* Mg₃SiO (Imma): DFT (r2SCAN) lattice parameter a 5.900 Å, cell parameter along the b axis 8.345 Å, unit-cell parameter c 5.915 Å, ρ 2.668 g/cc, average nearest-neighbor distance ⟨dNN⟩ 2.239 Å, average distance from O to its 6 nearest neighbors 2.090 Å
* (112̄0)-oriented BaPtZn surface (P6₃/mmc), 8.8 Å thick film: r²SCAN+SOC (remark: doubtful: it includes the strain energy of another functional's geometry) surface formation energy 0.75 J/m2
* TaPdZn₂ (P4/mmm): r²SCAN+SOC cell volume per atom 14.8 Å3/atom
* Sc2PdAg (Fm-3m), neutral Pd vacancy, 32-atom cell, from the pure elements: optB88-vdW (remark: doubtful: it includes the strain energy of another functional's geometry) formation energy 2.66 eV